{"compound": "ScAl", "space_group": "Pm-3m, #221", "system": "F(i), most stable site, F next to 2 Al and 4 Sc, F taken from HF with release of H2", "method": "PBEsol on rescaled r²SCAN geometries", "remark": "not checked against measurements", "E_sol (no ZPE) [eV]": -0.12, "dissolution energy with r2SCAN zero-point correction [eV]": -0.20}
{"compound": "N on Si's site in free-standing monolayer WSi2N4", "method": "r²SCAN+rVV10+SOC", "remark": "an unsure charge correction; such values missed their lab check", "transition level ε(-/2-) measured from the VBM [eV]": 1.74, "transition level ε(-/2-) measured down from the CBM [eV]": 0.48, "vacuum-referenced (-1/-2) charge transition level [eV]": -3.47}
{"compound": "N at the Σ3 (111)[1-10] symmetric tilt grain boundary in bcc W", "system": "most stable interstitial site, one solute atom per 0.70 nm²", "method": "r²SCAN", "remark": "this method missed its lab check", "ΔE_seg from a bulk W interstitial site (negative = attractive) [eV]": -3.28}
{"compound": "pristine (0001) facet of α-phase Al2O3", "system": "C atom (bonded to 2 H, C and Zn, and to Al of the surface; C-C 1.54 Å, C-Zn 2.18 Å, C-surface Al 2.13 Å) of intact adsorbed ZnEt2, coverage 0.73 per nm²", "method": "HSE06 ΔSCF on r²SCAN+rVV10 geometries", "remark": "not checked against measurements; at best metastable, as a reacted form is lower", "core-level C 1s binding-energy shift (relative to C bonded to 2 H, C and Zn in gaseous ZnEt2) [eV]": 0.26}
{"compound": "Si_Ni in the outermost plane of δ-Ni2Si(100) (Ni termination)", "system": "axes b < a < c", "method": "BEEF-vdW on rescaled rev-vdW-DF2 geometries", "remark": "the same calculation in rev-vdW-DF2 missed its lab check on pure metals; the clean slab may be magnetic", "formation energy of substitutional Si on the Ni site, referenced to solid Si and ferromagnetic solid Ni [eV]": 0.03}
{"compound": "clean (0001) surface of ruthenium", "system": "bis(ethylcyclopentadienyl)ruthenium adsorbed on a full inhibitor layer of ethanethiol (bound by EtSH → C2H5S* + ½ H2; 6.3 per nm²), 1.57 nm² cell", "method": "r²SCAN+rVV10", "closest-contact distance r_min from adsorbate H to inhibitor H [Å]": 2.04, "vertical position of the precursor's Ru atom relative to the topmost non-hydrogen atom of the unperturbed layer, positive above [Å]": 3.7, "total Bader charge of the adsorbed molecule [e]": 0.00}
{"compound": "the reaction BC* → B* + C* on Ru/Si-terminated CsCl-type RuSi(110)", "method": "rev-vdW-DF2", "remark": "this method missed its lab check; the surface itself rearranges", "activation barrier relative to the adsorbed reactant [eV]": 1.27}
{"compound": "amorphous Ga-Zn-O with Ga:Zn = 2:1", "system": "Ga atom (neighbours O at 1.81, 1.84 and 1.92 Å; H at 1.57 Å; nearest metal Zn at 2.94 Å; 1.57 Å from the defect) at an O vacancy holding one H (charge -1; as H on metal; the missing O was bonded to 2 Ga and 1 Zn; nearest metals Ga at 1.4 Å, Zn at 1.5 Å, Ga at 2.1 Å, Zn at 3.1 Å and Ga at 3.3 Å)", "method": "LAK on r²SCAN geometries", "remark": "such values missed their lab check; a learned potential made the glass; metals trap two of the electrons, and in HSE06 such forms are almost never as stable as charge +1", "⁷¹Ga quadrupole coupling constant (C_Q) [MHz]": -22.7, "asymmetry ηQ of the quadrupole coupling tensor": 0.69}
{"compound": "dissociative electron ionisation of an isolated YH2 molecule into YH⁺, atomic hydrogen and 2 outgoing electrons", "method": "r²SCAN-D4//ωB97X-D3(BJ)", "remark": "not checked against measurements", "thermodynamic threshold (T = 0 K) [eV]": 9.01}
{"compound": "V_N near the SiO2/GaN(1-100) interface", "system": "0.6 Å into the GaN from interface 2, at a site bonded to 3 Ga + 1 Si", "method": "HSE06", "remark": "one site in one model; a metastable level; the defect moves or rebonds away from this site; this method missed its lab check; includes rebonding", "Franck–Condon (vertical) charge transition level, -1 → 0, above the GaN valence band edge [eV]": 1.92, "E_relax after vertical transition (-1 → 0) [eV]": 1.10, "mass-weighted distortion ΔQ (0/-1) [amu^½ Å]": 16.0}
{"compound": "polar o-ZrO2 co-doped with cation-site V (12.5%) and anion-site N (6.25%)", "system": "stress-free, one quasi-random Zr28V4O60N4 cell", "method": "LDA", "remark": "a more distorted form of the stress-free polar phase is lower", "direction-averaged clamped-strain static permittivity": 31.8, "εaa(0) at fixed strain, a being the long axis": 22.2, "constant-strain static dielectric constant, b-axis component": 35.8, "ε33^S (static, polar axis c)": 37.4}
{"compound": "elementary step Al(CH3CH(CH2)CH3)3Cl* + RhCl2* → Al(CH3CH(CH2)CH3)2Cl* + Rh(CH3CH(CH2)CH3)Cl2* on the mixed Al/Rh termination of RhAl(110)", "method": "harmonic transition-state theory on RPBE//rev-vdW-DF2", "remark": "an adsorbate has partly split; a much lower path may exist; further bonds break past the saddle", "log10 of the backward rate constant in site⁻¹ s⁻¹ at 300 °C and unit coverages": -3.9}